DFT results

When trigonal Sc3Zn2Ga [P-3m1, trigonal] is calculated with MS1, the volume is 18.8 Å³ per atom.